Computed values

[r2SCAN] (10-11)-oriented NiAg6F12 surface (R-3): work function = 6.34 eV
[r2SCAN] (100)-oriented Ga2Co5Fe surface (I4/mmm): work function = 4.78 eV
[r2SCAN] (001)-oriented PtSm2Ge2 surface (C2/m): work function = 3.29 eV
[r2SCAN] (010)-oriented TiGeSi surface (C2/c): work function = 4.61 eV
[r2SCAN] ThRu2 (Fd-3m), (331) surface: work function = 3.48 eV
[r2SCAN] hexagonal FeGe (P6/mmm), (10-13) surface: work function = 4.67 eV
[r2SCAN] Fe3Au (P4/mmm), (110) surface: work function = 4.60 eV
[r2SCAN] (11-28)-oriented Zn2GdBaGe2 surface (P63/mmc): work function = 3.35 eV
[r2SCAN] (11-22)-oriented Sn3AgHf5 surface (P63/mcm): work function = 4.07 eV
[r2SCAN] (22-1)-oriented InAu2Ag2 surface (C2/c): work function = 4.52 eV
[r2SCAN] (20-23)-oriented hexagonal NiMg2 surface, NM calculation: work function = 3.74 eV
[r2SCAN] (131)-oriented TaTi5C6 surface (C2/m): work function = 4.17 eV
[r2SCAN] (111)-oriented CuCoLa3 surface (P-1), NM calculation: work function = 2.58 eV
[r2SCAN] (30-31)-oriented Sn2Rh3Ba surface (P6/mmm): work function = 3.41 eV
[r2SCAN] (201)-oriented Pd2PrSi surface (Pnma): work function = 3.64 eV
[r2SCAN+rVV10] (102)-oriented ZnCuTe2 surface (I-42d): work function = 5.47 eV
[r2SCAN] (041)-oriented GaMn5 surface (Cmmm): work function = 3.82 eV
[r2SCAN] (21-30)-oriented Fe3Zr2Si surface (P63/mmc): work function = 3.86 eV
[r2SCAN] (112)-oriented Ga4Ti2Sc surface (I4/mmm): work function = 4.06 eV
[r2SCAN] (011)-oriented ZrCrCuSe4 surface (Imma): work function = 5.03 eV
[r2SCAN] ScCu2 (I4/mmm), (112) surface: work function = 3.05 eV
[r2SCAN] (11-20)-oriented Ti2Zr surface (P6/mmm): work function = 4.14 eV
[r2SCAN] CuPS (Pnma), (011) surface: work function = 5.29 eV
[r2SCAN] (111)-oriented Pt5HoSi surface (P4/mmm): work function = 4.66 eV
[r2SCAN] (107)-oriented Rh3Cr2 surface (I4/mmm): work function = 4.43 eV
[r2SCAN] (131)-oriented Fe5B6 surface (Cmmm): work function = 4.98 eV
[PBEsol] (411)-oriented Cu8Rh surface (I4/mmm): work function = 4.77 eV
[r2SCAN] (111)-oriented ZrP2 surface (Pnma): work function = 4.27 eV
[PBEsol] (11-21)-oriented Al2NbTi3 surface (P-3m1): work function = 3.95 eV
[r2SCAN] (0001)-oriented CuCaP surface (P63/mmc): work function = 2.04 eV
[r2SCAN] (131)-oriented RhMn2 surface (Cmcm): work function = 4.58 eV
[r2SCAN] (40-1)-oriented NbAs2 surface (C2/m): work function = 4.98 eV